{"formula": "Cu2O", "sg": "P21/m", "xc": "HSE06 with spin–orbit coupling", "undoped Seebeck coefficient (best conducting, 300 K) [μV/K]": -645, "undoped Seebeck coefficient (best conducting, 600 K) [μV/K]": -368, "undoped Seebeck coefficient (best conducting, 900 K) [μV/K]": -263, "undoped Seebeck coefficient (second, 300 K) [μV/K]": -184, "undoped Seebeck coefficient (second, 600 K) [μV/K]": -112, "undoped Seebeck coefficient (second, 900 K) [μV/K]": -93}
{"formula": "CuZn₂InSe₄", "sg": "I-42m, No. 121", "xc": "HSE06 with spin–orbit coupling", "undoped Seebeck coefficient (a, 900 K) [μV/K]": -541, "undoped Seebeck coefficient (c, 900 K) [μV/K]": -545}